Relaxed structures from a DFT study of a Ga vacancy near the interface of pseudomorphic Al0.25Ga0.75N on GaN(0001)

They can include metastable forms and reference structures, such as a clean host or a free molecule. Learned potentials proposed many of the starting structures, and made any amorphous part.

A periodic cell (Al20Ga139N160, charge +1), relaxed in r2SCAN:
319
Lattice="12.7344 0 0 0 11.0283 0 0 0 25.7721" pbc="T T T"
N 6.396 7.339 0.635
N 0.024 1.831 0.716
N 3.208 1.831 0.653
N 6.39 1.841 0.683
N 9.572 1.832 0.656
N 1.62 4.587 0.707
N 4.811 4.583 0.68
N 7.984 4.587 0.685
N 11.169 4.586 0.708
N 0.025 7.345 0.668
N 3.211 7.345 0.7
N 9.567 7.344 0.694
N 1.616 10.101 0.709
N 4.798 10.102 0.697
N 7.98 10.102 0.7
N 11.161 10.098 0.712
Ga 1.623 0.915 1.339
Ga 4.794 0.917 1.327
Ga 7.982 0.917 1.329
Ga 11.158 0.914 1.339
Ga 3.214 3.663 1.329
Ga 6.392 3.67 1.341
Ga 9.575 3.662 1.336
Ga 1.613 6.429 1.338
Ga 4.807 6.425 1.323
Ga 7.974 6.427 1.332
Ga 11.168 6.431 1.336
Ga 0.022 9.178 1.342
Ga 3.207 9.183 1.345
Ga 6.388 9.173 1.326
Ga 9.568 9.182 1.347
Ga 0.028 3.669 1.351
N 1.609 0.915 3.291
N 4.789 0.915 3.281
N 7.972 0.915 3.283
N 11.152 0.915 3.291
N 0.015 3.672 3.298
N 3.201 3.669 3.283
N 6.383 3.671 3.288
N 9.563 3.669 3.286
N 1.605 6.429 3.29
N 4.793 6.427 3.278
N 7.97 6.427 3.283
N 11.156 6.43 3.288
N 0.013 9.184 3.293
N 3.198 9.185 3.294
N 6.38 9.18 3.28
N 9.562 9.183 3.295
Ga 0.013 1.832 3.932
Ga 3.199 1.833 3.932
Ga 6.38 1.832 3.928
Ga 9.561 1.833 3.934
Ga 1.608 4.59 3.93
Ga 4.79 4.591 3.928
Ga 7.973 4.59 3.931
Ga 11.155 4.591 3.931
Ga 0.013 7.347 3.935
Ga 3.199 7.346 3.927
Ga 6.379 7.346 3.93
Ga 9.562 7.346 3.931
Ga 1.605 10.105 3.932
Ga 4.79 10.105 3.925
Ga 7.969 10.104 3.927
Ga 11.154 10.104 3.932
N 0.003 1.835 5.886
N 3.188 1.835 5.885
N 6.371 1.835 5.882
N 9.553 1.836 5.886
N 1.596 4.591 5.885
N 4.78 4.592 5.882
N 7.963 4.592 5.884
N 11.145 4.592 5.885
N 0.003 7.348 5.887
N 3.189 7.348 5.882
N 6.371 7.349 5.883
N 9.554 7.349 5.885
N 1.595 10.106 5.886
N 4.78 10.107 5.881
N 7.962 10.107 5.882
N 11.145 10.107 5.886
Ga 1.594 0.917 6.524
Ga 4.779 0.916 6.522
Ga 7.961 0.916 6.524
Ga 11.145 0.916 6.526
Ga 0.002 3.673 6.525
Ga 3.187 3.674 6.523
Ga 6.37 3.673 6.524
Ga 9.553 3.674 6.526
Ga 1.595 6.43 6.523
Ga 4.779 6.43 6.523
Ga 7.962 6.43 6.525
Ga 11.144 6.43 6.526
Ga 0.002 9.188 6.525
Ga 3.187 9.187 6.521
Ga 6.37 9.188 6.522
Ga 9.553 9.187 6.525
N 1.583 0.919 8.48
N 4.77 0.919 8.479
N 7.953 0.919 8.481
N 11.134 0.919 8.482
N 3.176 3.676 8.48
N 6.361 3.675 8.483
N 9.543 3.676 8.482
N 12.725 3.676 8.483
N 1.584 6.432 8.479
N 4.77 6.432 8.479
N 7.954 6.431 8.481
N 11.135 6.431 8.482
N 3.177 9.189 8.479
N 6.362 9.19 8.478
N 9.544 9.189 8.484
N 12.726 9.19 8.48
Ga 3.176 1.837 9.112
Ga 6.361 1.836 9.118
Ga 9.543 1.839 9.119
Ga 12.725 1.837 9.12
Ga 1.583 4.595 9.117
Ga 4.767 4.595 9.116
Ga 7.953 4.595 9.119
Ga 11.132 4.595 9.121
Ga 3.176 7.35 9.113
Ga 6.362 7.351 9.114
Ga 9.544 7.35 9.12
Ga 12.726 7.351 9.116
Ga 1.583 10.109 9.114
Ga 4.77 10.109 9.113
Ga 7.951 10.111 9.118
Ga 11.136 10.111 9.12
N 3.166 1.838 11.068
N 6.353 1.837 11.08
N 9.534 1.844 11.078
N 12.714 1.839 11.081
N 1.572 4.596 11.077
N 4.756 4.596 11.076
N 7.944 4.598 11.08
N 11.118 4.597 11.082
N 3.167 7.349 11.071
N 6.354 7.353 11.07
N 9.536 7.35 11.081
N 12.716 7.353 11.072
N 1.573 10.111 11.072
N 4.763 10.111 11.072
N 7.943 10.116 11.078
N 11.129 10.117 11.08
Ga 1.573 0.92 11.708
Ga 4.756 0.92 11.706
Ga 7.947 0.923 11.719
Ga 11.12 0.925 11.722
Ga 3.162 3.675 11.706
Ga 6.35 3.678 11.702
Ga 9.529 3.679 11.724
Ga 12.71 3.68 11.709
Ga 1.573 6.436 11.71
Ga 4.761 6.437 11.706
Ga 7.942 6.434 11.717
Ga 11.127 6.433 11.72
Ga 3.167 9.191 11.694
Ga 6.353 9.191 11.708
Ga 9.535 9.193 11.703
Ga 12.717 9.19 11.711
N 3.16 9.192 13.644
N 1.592 0.939 13.671
N 4.719 0.938 13.671
N 7.97 0.947 13.691
N 11.077 0.95 13.692
N 3.149 3.642 13.671
N 6.339 3.68 13.661
N 9.512 3.652 13.699
N 12.692 3.684 13.667
N 7.907 6.449 13.684
N 11.15 6.447 13.688
N 1.536 6.454 13.673
N 4.784 6.453 13.67
N 6.348 9.158 13.67
N 9.529 9.195 13.653
N 12.708 9.158 13.675
Al 3.153 1.838 14.266
Ga 6.337 1.838 14.279
Ga 12.708 1.843 14.293
Al 9.521 1.857 14.304
Ga 1.556 4.6 14.286
Ga 4.738 4.599 14.269
Ga 7.92 4.603 14.307
Ga 11.1 4.597 14.316
Ga 3.16 7.355 14.28
Al 6.346 7.356 14.273
Ga 9.529 7.358 14.295
Al 12.71 7.356 14.276
Ga 1.569 10.11 14.282
Ga 4.753 10.107 14.279
Ga 7.937 10.112 14.289
Ga 11.119 10.117 14.289
N 3.147 1.836 16.159
N 9.511 1.887 16.227
N 1.509 4.58 16.247
N 4.751 4.576 16.241
N 3.16 7.384 16.24
N 6.341 7.356 16.161
N 9.533 7.399 16.246
N 12.709 7.356 16.174
N 1.602 10.092 16.242
N 4.719 10.088 16.235
N 11.088 10.112 16.25
N 6.327 1.872 16.255
N 12.703 1.883 16.255
N 7.845 4.582 16.307
N 11.094 4.574 16.311
N 7.966 10.104 16.251
Ga 1.566 0.92 16.843
Ga 4.721 0.909 16.837
Ga 3.126 3.661 16.837
Al 6.284 3.665 16.806
Ga 1.563 6.44 16.844
Ga 4.763 6.442 16.835
Al 3.162 9.185 16.837
Ga 6.343 9.182 16.844
Al 9.53 9.203 16.846
Ga 12.712 9.192 16.842
Ga 7.932 0.928 16.855
Ga 11.108 0.941 16.855
Ga 9.445 3.715 16.914
Al 12.687 3.681 16.858
Ga 7.926 6.46 16.898
Ga 11.122 6.454 16.857
N 3.179 9.169 18.73
N 9.551 9.245 18.737
N 1.595 0.932 18.802
N 4.702 0.927 18.788
N 7.939 0.999 18.811
N 11.075 0.989 18.815
N 3.147 3.622 18.788
N 12.691 3.686 18.754
N 4.829 6.392 18.787
N 1.555 6.452 18.802
N 11.178 6.471 18.817
N 7.948 6.585 18.781
N 6.342 9.161 18.801
N 12.723 9.166 18.802
N 9.379 3.767 19.087
Ga 6.283 1.958 19.334
Ga 4.853 4.479 19.316
Al 3.155 1.828 19.393
Ga 12.724 1.852 19.423
Ga 1.586 4.598 19.407
Ga 3.201 7.327 19.395
Al 6.383 7.33 19.377
Al 0.01 7.37 19.408
Ga 9.54 7.384 19.383
Ga 1.598 10.097 19.404
Ga 4.758 10.103 19.398
Ga 7.933 10.118 19.395
Ga 11.135 10.127 19.408
Al 9.509 1.797 19.473
Ga 11.189 4.662 19.487
N 8.205 4.293 19.669
N 8.157 4.409 21.03
N 3.201 1.828 21.281
N 9.591 1.789 21.33
N 6.388 1.87 21.312
N 4.867 4.559 21.298
N 6.389 7.329 21.274
N 0.033 7.351 21.296
N 0.025 1.87 21.377
N 1.607 4.572 21.362
N 11.266 4.588 21.41
N 3.214 7.377 21.352
N 9.596 7.387 21.353
N 1.648 10.082 21.361
N 4.76 10.08 21.357
N 8.007 10.081 21.353
N 11.139 10.079 21.364
Ga 4.785 0.914 21.947
Al 6.388 3.644 21.883
Ga 3.23 3.657 21.944
Ga 4.803 6.414 21.938
Ga 7.995 6.519 21.915
Ga 1.626 0.91 21.972
Ga 7.972 0.905 21.965
Ga 11.185 0.89 21.994
Ga 9.708 3.606 21.982
Al 0.075 3.664 21.995
Ga 1.617 6.431 21.97
Ga 11.196 6.452 21.995
Ga 0.031 9.177 21.975
Al 3.205 9.178 21.964
Ga 6.38 9.179 21.958
Al 9.576 9.198 21.965
N 6.435 3.682 23.773
N 1.658 0.93 23.924
N 4.775 0.936 23.903
N 8.017 0.929 23.912
N 11.141 0.926 23.937
N 3.23 3.628 23.901
N 9.592 3.626 23.907
N 0.044 3.664 23.877
N 1.586 6.445 23.922
N 4.838 6.437 23.893
N 7.957 6.42 23.854
N 11.21 6.45 23.936
N 0.027 9.143 23.927
N 6.394 9.134 23.909
N 3.21 9.181 23.855
N 9.573 9.181 23.854
Ga 0.035 1.83 24.544
Al 3.216 1.831 24.529
Ga 6.398 1.842 24.505
Al 9.579 1.82 24.537
Ga 1.634 4.587 24.532
Ga 4.825 4.583 24.5
Ga 7.998 4.578 24.515
Ga 11.193 4.588 24.539
Al 0.035 7.348 24.548
Ga 3.215 7.347 24.523
Al 6.39 7.334 24.51
Ga 9.581 7.348 24.521
Ga 1.625 10.098 24.533
Ga 4.798 10.1 24.52
Ga 7.984 10.096 24.526
Ga 11.165 10.092 24.54

A periodic cell (Al20Ga139N160, charge +4, net moment 1 μB), relaxed in HSE06:
319
Lattice="12.7344 0 0 0 11.0283 0 0 0 25.7721" pbc="T T T"
N 0.019 1.836 0.721
N 3.202 1.836 0.671
N 6.386 1.847 0.693
N 9.568 1.839 0.664
N 1.612 4.591 0.718
N 4.805 4.587 0.692
N 7.975 4.593 0.681
N 11.16 4.589 0.712
N 0.018 7.348 0.676
N 6.385 7.35 0.672
N 3.203 7.35 0.716
N 9.566 7.351 0.723
N 1.611 10.105 0.717
N 4.792 10.107 0.718
N 7.976 10.105 0.719
N 11.155 10.104 0.721
Ga 1.615 0.918 1.36
Ga 4.788 0.924 1.353
Ga 7.979 0.924 1.351
Ga 11.155 0.92 1.358
Ga 0.02 3.672 1.37
Ga 3.206 3.667 1.353
Ga 6.388 3.675 1.364
Ga 9.567 3.668 1.353
Ga 1.605 6.433 1.361
Ga 4.795 6.428 1.355
Ga 7.969 6.43 1.357
Ga 11.169 6.431 1.361
Ga 0.018 9.182 1.36
Ga 3.199 9.188 1.373
Ga 6.382 9.184 1.365
Ga 9.567 9.191 1.378
N 1.606 0.92 3.302
N 4.788 0.921 3.296
N 7.969 0.921 3.295
N 11.149 0.92 3.3
N 0.011 3.676 3.308
N 3.199 3.674 3.297
N 6.38 3.676 3.301
N 9.558 3.675 3.295
N 1.602 6.433 3.302
N 4.789 6.429 3.297
N 7.967 6.429 3.297
N 11.154 6.432 3.301
N 0.01 9.188 3.302
N 3.195 9.189 3.31
N 6.378 9.185 3.304
N 9.56 9.189 3.313
Ga 0.01 1.836 3.943
Ga 3.196 1.838 3.948
Ga 6.378 1.838 3.945
Ga 9.559 1.838 3.947
Ga 1.605 4.594 3.944
Ga 4.787 4.593 3.947
Ga 7.97 4.594 3.949
Ga 11.151 4.593 3.945
Ga 3.195 7.349 3.945
Ga 6.377 7.349 3.949
Ga 9.56 7.349 3.946
Ga 0.011 7.352 3.948
Ga 1.601 10.109 3.945
Ga 4.786 10.111 3.945
Ga 7.967 10.112 3.946
Ga 11.154 10.11 3.945
N 0.004 1.838 5.893
N 3.19 1.84 5.899
N 6.372 1.841 5.897
N 9.553 1.84 5.898
N 1.598 4.594 5.895
N 4.782 4.594 5.899
N 7.962 4.595 5.899
N 11.144 4.594 5.895
N 0.004 7.352 5.895
N 3.19 7.351 5.896
N 6.372 7.35 5.9
N 9.552 7.351 5.896
N 1.595 10.11 5.894
N 4.78 10.113 5.896
N 7.963 10.113 5.896
N 11.147 10.11 5.895
Ga 1.594 0.919 6.526
Ga 4.781 0.922 6.532
Ga 7.961 0.922 6.532
Ga 11.147 0.92 6.526
Ga 0.003 3.676 6.526
Ga 3.188 3.678 6.532
Ga 6.371 3.677 6.536
Ga 9.553 3.678 6.533
Ga 1.595 6.433 6.526
Ga 4.778 6.431 6.532
Ga 7.963 6.432 6.534
Ga 11.146 6.433 6.526
Ga 0.003 9.191 6.527
Ga 3.187 9.191 6.525
Ga 6.371 9.192 6.525
Ga 9.555 9.191 6.526
N 1.587 0.921 8.484
N 4.777 0.924 8.495
N 7.953 0.924 8.496
N 11.14 0.922 8.484
N 3.183 3.681 8.495
N 6.364 3.678 8.505
N 9.544 3.68 8.496
N 12.73 3.677 8.486
N 1.587 6.435 8.483
N 4.772 6.43 8.495
N 7.957 6.43 8.497
N 11.14 6.435 8.484
N 3.18 9.193 8.485
N 6.365 9.192 8.483
N 9.549 9.193 8.487
N 12.731 9.192 8.484
Ga 3.176 1.839 9.104
Ga 6.365 1.841 9.125
Ga 9.551 1.838 9.106
Ga 12.73 1.84 9.111
Ga 1.584 4.6 9.107
Ga 4.772 4.596 9.123
Ga 7.955 4.596 9.125
Ga 11.141 4.599 9.107
Ga 3.175 7.354 9.104
Ga 6.364 7.357 9.103
Ga 9.553 7.354 9.107
Ga 12.73 7.355 9.107
Ga 1.585 10.112 9.107
Ga 4.772 10.109 9.104
Ga 7.956 10.11 9.105
Ga 11.142 10.113 9.109
N 3.168 1.839 11.068
N 6.36 1.846 11.12
N 9.547 1.84 11.072
N 12.723 1.842 11.079
N 1.577 4.601 11.075
N 4.769 4.595 11.117
N 7.945 4.596 11.12
N 11.132 4.601 11.075
N 3.167 7.354 11.07
N 6.358 7.361 11.068
N 9.549 7.354 11.075
N 12.723 7.355 11.072
N 1.577 10.114 11.073
N 4.767 10.111 11.07
N 7.951 10.112 11.073
N 11.139 10.117 11.076
Ga 1.576 0.92 11.693
Ga 4.748 0.914 11.681
Ga 7.97 0.914 11.687
Ga 11.135 0.922 11.701
Ga 3.152 3.67 11.682
Ga 6.356 3.68 11.715
Ga 9.557 3.67 11.687
Ga 12.719 3.679 11.689
Ga 1.575 6.438 11.694
Ga 11.139 6.434 11.698
Ga 4.762 6.456 11.677
Ga 7.951 6.457 11.68
Ga 3.167 9.195 11.677
Ga 6.358 9.198 11.687
Ga 9.549 9.195 11.678
Ga 12.724 9.19 11.695
N 3.16 9.198 13.64
N 9.548 9.198 13.641
N 1.601 0.94 13.669
N 4.712 0.926 13.66
N 7.999 0.926 13.671
N 11.097 0.944 13.683
N 3.137 3.639 13.661
N 9.553 3.638 13.67
N 12.706 3.679 13.659
N 11.16 6.442 13.681
N 1.543 6.452 13.672
N 4.78 6.482 13.654
N 7.921 6.484 13.66
N 6.354 9.169 13.665
N 12.719 9.157 13.671
N 6.349 3.683 13.853
Ga 6.354 1.738 14.204
Al 3.155 1.836 14.249
Ga 4.662 4.654 14.197
Ga 8.029 4.655 14.2
Al 6.347 7.371 14.236
Al 9.546 1.843 14.271
Ga 12.72 1.842 14.272
Ga 1.548 4.602 14.27
Ga 11.131 4.595 14.291
Ga 3.147 7.373 14.26
Ga 9.559 7.374 14.258
Al 12.718 7.357 14.258
Ga 1.571 10.115 14.263
Ga 4.749 10.097 14.258
Ga 7.959 10.093 14.262
Ga 11.136 10.116 14.266
Al 6.336 3.684 16.083
N 6.339 7.364 16.144
N 3.168 1.844 16.16
N 6.356 1.849 16.227
N 9.526 1.865 16.204
N 12.719 1.879 16.245
N 1.522 4.578 16.248
N 4.749 4.601 16.218
N 7.917 4.613 16.227
N 3.16 7.393 16.235
N 9.544 7.395 16.229
N 12.712 7.351 16.168
N 1.604 10.099 16.234
N 4.727 10.099 16.234
N 7.979 10.089 16.239
N 11.101 10.103 16.239
N 11.107 4.564 16.298
Ga 1.578 0.923 16.825
Ga 4.744 0.926 16.796
Ga 7.957 0.911 16.807
Ga 11.132 0.926 16.823
Ga 3.145 3.668 16.797
Al 12.695 3.672 16.835
Ga 1.562 6.441 16.82
Ga 11.132 6.44 16.83
Ga 4.759 6.456 16.789
Ga 7.933 6.464 16.768
Al 3.159 9.199 16.807
Ga 6.348 9.193 16.809
Al 9.55 9.195 16.813
Ga 12.722 9.186 16.822
Ga 9.467 3.683 16.858
N 12.675 3.671 18.741
N 7.923 6.726 18.704
N 3.163 9.202 18.712
N 9.573 9.196 18.721
N 1.624 0.949 18.794
N 8.005 0.903 18.789
N 11.114 0.946 18.793
N 4.737 0.953 18.777
N 3.161 3.638 18.777
N 1.55 6.446 18.794
N 11.171 6.441 18.808
N 4.793 6.471 18.774
N 0.002 9.151 18.791
N 6.345 9.172 18.79
N 9.377 3.67 19.005
Ga 0.004 1.84 19.416
Al 3.17 1.838 19.408
Ga 1.515 4.598 19.402
Al 0.003 7.36 19.404
Ga 3.127 7.404 19.399
Al 6.313 7.392 19.404
Ga 9.607 7.382 19.404
Ga 7.985 10.033 19.4
Ga 1.582 10.119 19.402
Ga 4.728 10.079 19.394
Ga 11.164 10.105 19.4
Ga 6.38 1.486 19.499
Al 9.566 1.726 19.452
Ga 11.162 4.63 19.473
Ga 4.461 4.779 19.487
N 8.161 3.943 19.627
N 8.101 4.125 20.875
N 3.201 1.833 21.287
N 6.376 1.814 21.347
N 9.6 1.76 21.311
N 4.843 4.574 21.314
N 0.02 7.342 21.291
N 6.369 7.349 21.282
N 3.205 7.379 21.349
N 4.741 10.086 21.346
N 0.026 1.871 21.366
N 1.596 4.571 21.351
N 11.242 4.582 21.393
N 9.595 7.397 21.355
N 1.641 10.084 21.355
N 8.008 10.066 21.356
N 11.15 10.077 21.352
Al 6.345 3.605 21.885
Ga 1.613 0.907 21.987
Ga 4.735 0.895 22.008
Ga 8.015 0.881 22.019
Ga 11.204 0.882 22.004
Ga 3.179 3.636 21.999
Ga 9.727 3.569 21.982
Al 0.06 3.661 22
Ga 1.6 6.432 21.986
Ga 11.199 6.439 22.016
Ga 4.789 6.454 22.009
Ga 0.032 9.167 21.987
Al 3.184 9.181 21.985
Ga 6.353 9.229 21.991
Al 9.605 9.225 21.988
Ga 7.977 6.785 22.074
N 6.419 3.683 23.755
N 1.651 0.934 23.925
N 4.764 0.936 23.928
N 8.015 0.928 23.932
N 11.136 0.93 23.934
N 3.218 3.632 23.92
N 9.573 3.631 23.887
N 0.031 3.669 23.873
N 1.58 6.446 23.924
N 4.83 6.446 23.923
N 7.946 6.454 23.913
N 11.2 6.45 23.94
N 0.022 9.145 23.928
N 6.384 9.144 23.921
N 3.205 9.184 23.862
N 9.57 9.184 23.862
Ga 6.392 1.843 24.534
Ga 4.815 4.584 24.532
Ga 7.983 4.576 24.525
Ga 0.029 1.836 24.562
Al 3.201 1.832 24.565
Al 9.579 1.824 24.559
Ga 1.614 4.592 24.561
Ga 11.183 4.589 24.556
Al 0.03 7.352 24.567
Ga 3.194 7.357 24.558
Al 6.364 7.356 24.577
Ga 9.602 7.366 24.579
Ga 1.616 10.102 24.555
Ga 4.782 10.1 24.563
Ga 7.984 10.094 24.565
Ga 11.167 10.1 24.563

A periodic cell (Al20Ga139N160, charge +4, net moment 1 μB), relaxed in HSE06:
319
Lattice="12.7344 0 0 0 11.0283 0 0 0 25.7721" pbc="T T T"
N 0.007 1.854 0.716
N 3.191 1.853 0.67
N 6.375 1.867 0.694
N 9.558 1.854 0.674
N 1.599 4.608 0.718
N 4.794 4.606 0.694
N 7.966 4.609 0.682
N 11.152 4.607 0.723
N 0.007 7.366 0.676
N 3.191 7.37 0.719
N 6.378 7.367 0.664
N 9.554 7.368 0.712
N 1.601 10.123 0.715
N 4.781 10.127 0.718
N 7.966 10.127 0.721
N 11.147 10.123 0.72
Ga 1.605 0.935 1.358
Ga 4.779 0.942 1.354
Ga 7.966 0.94 1.358
Ga 11.147 0.935 1.363
Ga 0.012 3.686 1.376
Ga 3.196 3.684 1.353
Ga 6.377 3.694 1.365
Ga 9.555 3.685 1.357
Ga 4.789 6.449 1.351
Ga 7.96 6.449 1.354
Ga 1.594 6.451 1.362
Ga 11.155 6.455 1.362
Ga 0.009 9.199 1.359
Ga 3.189 9.207 1.372
Ga 6.372 9.199 1.36
Ga 9.556 9.206 1.372
N 1.6 0.93 3.301
N 4.783 0.932 3.297
N 7.963 0.931 3.299
N 11.144 0.93 3.303
N 0.006 3.685 3.311
N 3.193 3.684 3.296
N 6.375 3.686 3.302
N 9.553 3.684 3.297
N 1.596 6.442 3.303
N 4.784 6.44 3.294
N 7.961 6.439 3.295
N 11.148 6.443 3.301
N 0.005 9.197 3.301
N 3.19 9.199 3.31
N 6.372 9.195 3.301
N 9.554 9.198 3.309
Ga 0.006 1.844 3.946
Ga 3.191 1.847 3.947
Ga 6.372 1.848 3.948
Ga 9.554 1.847 3.95
Ga 1.601 4.603 3.945
Ga 4.782 4.604 3.945
Ga 7.964 4.604 3.949
Ga 11.146 4.604 3.945
Ga 0.005 7.361 3.948
Ga 3.191 7.359 3.944
Ga 6.372 7.358 3.948
Ga 9.553 7.358 3.945
Ga 1.596 10.118 3.945
Ga 4.782 10.12 3.944
Ga 7.962 10.119 3.945
Ga 11.148 10.117 3.945
N 0.003 1.839 5.894
N 3.189 1.841 5.899
N 6.371 1.843 5.9
N 9.552 1.841 5.9
N 1.598 4.596 5.896
N 4.781 4.597 5.898
N 7.961 4.596 5.9
N 11.143 4.596 5.896
N 0.003 7.354 5.895
N 3.19 7.353 5.895
N 6.371 7.352 5.899
N 9.551 7.352 5.896
N 1.595 10.111 5.894
N 4.78 10.114 5.896
N 7.961 10.114 5.896
N 11.145 10.111 5.894
Ga 1.595 0.92 6.525
Ga 4.78 0.921 6.532
Ga 7.96 0.921 6.533
Ga 11.146 0.919 6.526
Ga 0.003 3.677 6.525
Ga 3.189 3.679 6.532
Ga 6.37 3.678 6.537
Ga 9.553 3.679 6.534
Ga 1.595 6.435 6.526
Ga 4.778 6.433 6.532
Ga 7.962 6.433 6.534
Ga 11.145 6.435 6.526
Ga 0.003 9.192 6.527
Ga 3.187 9.192 6.526
Ga 6.37 9.192 6.526
Ga 9.553 9.192 6.526
N 1.593 0.914 8.482
N 4.781 0.916 8.496
N 7.956 0.915 8.497
N 11.144 0.913 8.483
N 0.001 3.672 8.485
N 3.189 3.675 8.495
N 6.368 3.672 8.505
N 9.548 3.674 8.497
N 1.592 6.43 8.483
N 4.776 6.424 8.496
N 7.96 6.424 8.497
N 11.144 6.429 8.483
N 0 9.186 8.484
N 3.185 9.186 8.486
N 6.369 9.184 8.484
N 9.551 9.185 8.486
Ga 0.001 1.831 9.105
Ga 3.181 1.831 9.103
Ga 6.368 1.834 9.124
Ga 9.556 1.83 9.104
Ga 1.591 4.594 9.104
Ga 4.778 4.59 9.125
Ga 7.959 4.589 9.125
Ga 11.146 4.594 9.106
Ga 0 7.349 9.107
Ga 3.181 7.347 9.107
Ga 6.368 7.349 9.106
Ga 9.555 7.347 9.107
Ga 1.59 10.105 9.107
Ga 4.778 10.101 9.107
Ga 7.96 10.099 9.108
Ga 11.145 10.103 9.109
N -0.001 1.825 11.071
N 3.178 1.826 11.067
N 6.367 1.832 11.117
N 9.556 1.823 11.069
N 1.591 4.589 11.07
N 4.78 4.584 11.12
N 7.954 4.581 11.12
N 11.143 4.59 11.074
N 3.178 7.34 11.075
N 6.367 7.345 11.072
N 9.552 7.338 11.075
N 12.731 7.342 11.072
N 1.586 10.1 11.073
N 4.778 10.094 11.075
N 7.957 10.091 11.078
N 11.143 10.096 11.076
Ga 1.587 0.906 11.691
Ga 4.756 0.898 11.68
Ga 7.976 0.895 11.679
Ga 11.148 0.902 11.691
Ga 0 3.663 11.676
Ga 3.166 3.657 11.681
Ga 6.366 3.664 11.714
Ga 9.569 3.654 11.68
Ga 1.584 6.425 11.693
Ga 4.773 6.443 11.687
Ga 7.958 6.441 11.687
Ga 11.143 6.426 11.697
Ga 3.175 9.181 11.679
Ga 6.366 9.178 11.699
Ga 9.555 9.174 11.688
Ga 12.733 9.176 11.695
N -0.001 3.655 13.639
N 3.17 9.179 13.643
N 1.616 0.922 13.666
N 4.724 0.902 13.659
N 8.006 0.896 13.657
N 11.117 0.911 13.666
N 3.159 3.621 13.659
N 9.575 3.614 13.66
N 1.553 6.435 13.671
N 11.162 6.438 13.68
N 4.797 6.465 13.671
N 7.929 6.454 13.67
N 6.364 9.135 13.684
N 12.731 9.139 13.671
N 9.554 9.162 13.658
N 6.365 3.658 13.851
Ga 6.366 1.712 14.198
Al 3.169 1.817 14.247
Al 9.564 1.806 14.239
Ga 4.683 4.633 14.204
Ga 8.049 4.624 14.2
Ga 12.732 1.82 14.262
Ga 1.569 4.583 14.262
Ga 11.165 4.583 14.258
Al 6.368 7.339 14.27
Ga 9.552 7.339 14.29
Al 12.727 7.341 14.257
Ga 3.158 7.355 14.263
Ga 1.581 10.098 14.263
Ga 4.76 10.073 14.262
Ga 7.969 10.07 14.268
Ga 11.143 10.087 14.27
N 9.551 1.803 16.145
Al 6.362 3.648 16.083
N 3.183 1.825 16.159
N 6.368 1.816 16.218
N 12.728 1.853 16.236
N 7.957 4.55 16.226
N 1.559 4.563 16.236
N 4.781 4.581 16.226
N 11.178 4.562 16.228
N 6.377 7.314 16.204
N 12.72 7.335 16.167
N 3.172 7.378 16.237
N 1.612 10.082 16.235
N 4.742 10.07 16.239
N 7.989 10.063 16.246
N 11.099 10.057 16.245
N 9.51 7.333 16.296
Ga 1.59 0.907 16.822
Ga 4.756 0.902 16.794
Ga 7.978 0.894 16.793
Ga 11.141 0.888 16.816
Ga 9.566 3.632 16.768
Al -0.001 3.654 16.811
Ga 3.173 3.651 16.797
Ga 1.571 6.424 16.816
Ga 4.761 6.435 16.806
Ga 11.146 6.413 16.829
Al 3.167 9.183 16.811
Ga 6.365 9.169 16.817
Al 9.543 9.153 16.833
Ga 12.731 9.166 16.825
Ga 7.926 6.355 16.858
N 9.783 3.489 18.703
N 0.009 3.658 18.718
N 9.539 9.13 18.741
N 3.166 9.206 18.715
N 1.633 0.944 18.791
N 4.743 0.942 18.775
N 8.008 0.909 18.779
N 11.12 0.896 18.791
N 3.193 3.637 18.776
N 1.548 6.444 18.791
N 11.167 6.438 18.808
N 4.778 6.485 18.787
N 0.003 9.141 18.794
N 6.366 9.15 18.793
N 7.866 6.286 19.003
Ga 0.004 1.828 19.395
Al 3.175 1.839 19.406
Al 9.577 1.76 19.407
Ga 1.545 4.597 19.395
Ga 11.197 4.606 19.402
Al 0 7.355 19.404
Ga 3.114 7.412 19.405
Ga 7.988 10.041 19.415
Ga 1.579 10.12 19.401
Ga 4.734 10.075 19.4
Ga 11.148 10.072 19.399
Ga 6.382 1.488 19.489
Ga 4.476 4.787 19.501
Ga 9.602 7.34 19.472
Al 6.274 7.41 19.451
N 7.497 5.093 19.625
N 7.621 4.954 20.873
N 9.556 1.839 21.285
N 3.184 1.863 21.285
N 6.383 1.909 21.319
N 1.574 4.599 21.347
N 4.766 4.618 21.347
N 0.003 7.36 21.291
N 6.323 7.436 21.309
N 4.734 10.135 21.348
N 0.004 1.893 21.354
N 11.208 4.603 21.354
N 3.175 7.419 21.353
N 9.586 7.437 21.392
N 1.622 10.108 21.355
N 7.994 10.121 21.362
N 11.122 10.097 21.354
Al 6.296 3.695 21.888
Ga 1.6 0.929 21.982
Ga 4.728 0.944 22
Ga 7.99 0.934 22.015
Ga 11.191 0.889 21.988
Al 0.058 3.685 21.984
Ga 3.149 3.666 22.008
Ga 1.584 6.46 21.989
Ga 4.76 6.508 22.019
Ga 11.176 6.469 22.016
Ga 7.951 6.636 21.982
Ga 0.014 9.187 21.985
Al 3.173 9.22 21.985
Al 9.571 9.238 22.002
Ga 6.348 9.257 22.005
Ga 9.87 3.51 22.076
N 6.4 3.717 23.756
N 1.635 0.959 23.922
N 4.754 0.97 23.92
N 7.999 0.963 23.928
N 11.115 0.958 23.921
N 0.01 3.695 23.86
N 3.196 3.656 23.928
N 9.564 3.654 23.915
N 1.565 6.471 23.927
N 4.812 6.477 23.932
N 7.929 6.473 23.887
N 11.186 6.471 23.94
N 0.006 9.169 23.926
N 3.193 9.214 23.863
N 6.371 9.18 23.932
N 9.553 9.216 23.873
Ga 6.377 1.879 24.534
Ga 4.793 4.616 24.534
Ga 7.956 4.623 24.526
Al 9.559 1.833 24.579
Ga 0.013 1.86 24.557
Al 3.187 1.856 24.564
Ga 1.598 4.617 24.562
Ga 11.185 4.628 24.579
Al 0.014 7.376 24.567
Ga 3.181 7.386 24.561
Al 6.367 7.38 24.559
Ga 9.565 7.384 24.557
Ga 1.603 10.126 24.553
Ga 4.772 10.13 24.562
Ga 7.968 10.123 24.567
Ga 11.15 10.12 24.562
